DFT results

We ran DD-RSH-CAM on a N_O center in Bi1 O6 Sb1 Sn1 (P312) and found that its charge-state transition level (1-/0) referenced to the VBM is 1.89 eV and its charge-state transition level (1-/0) under the CBM is 2.33 eV.
We ran HSE on Li on Sr's site in tetragonal SrHfO3 (I4/mcm) (remark: The perfect crystal gains by a distortion that a defect or a carrier set off in another calculation, so it is probably unstable at 0 K, and these numbers are for the undistorted form) and found that its charge-state transition level (1-/1+) referenced to the VBM is 0.76 eV and its charge-state transition level (1-/1+) under the CBM is 4.97 eV.
When an O_Bi center in Al2 Bi1 Sb1 (I-42d) is calculated with r²SCAN+rVV10 with HSE06 band edges, the charge-state transition level (1-/1+) referenced to the VBM is 0.40 eV and the charge-state transition level (1-/1+) under the CBM is 0.86 eV.
We ran HSE on a Li_Ca center in calcium pyrovanadate (C2/m) and found that its charge-state transition level (1-/0) referenced to the VBM is 0.98 eV and its charge-state transition level (1-/0) under the CBM is 3.80 eV.
We ran r²SCAN with HSE06 band edges on interstitial Zr in Y4Zr3O12 (P-1) and found that its charge-state transition level (0/1+) referenced to the VBM is 4.93 eV, its charge-state transition level (0/1+) under the CBM is 0.90 eV, its charge-state transition level (1-/0) referenced to the VBM is 5.18 eV, its charge-state transition level (1-/0) under the CBM is 0.64 eV, its charge-state transition level (2-/1-) referenced to the VBM is 5.76 eV and its charge-state transition level (2-/1-) under the CBM is 0.07 eV.
When a P_S center in sulvanite (Cu3VS4) is calculated with r²SCAN with HSE06 band edges, the charge-state transition level (1-/0) referenced to the VBM is 0.94 eV and the charge-state transition level (1-/0) under the CBM is 1.10 eV.
We ran r²SCAN on the Cl_O-C_Al complex in sapphire (alumina) (remark: C_Al–Cl_O(-2) can rearrange into a lower defect; C_Al–Cl_O(-2) has rearranged away from the named sites; C_Al–Cl_O(-3) has rearranged away from the named sites; C_Al–Cl_O can rearrange into a lower defect) and found that its charge-state transition level (3-/2-) referenced to the VBM is 5.52 eV.
When a V_N center in α-silicon nitride (P31c) (2a site at (0, 0, 0.29)) is calculated with HSE, the charge-state transition level (0/1+) referenced to the VBM is 2.61 eV, the charge-state transition level (0/1+) under the CBM is 3.53 eV, the charge-state transition level (1-/0) referenced to the VBM is 3.13 eV, the charge-state transition level (1-/0) under the CBM is 3.00 eV, the charge-state transition level (2-/1-) referenced to the VBM is 5.06 eV and the charge-state transition level (2-/1-) under the CBM is 1.07 eV.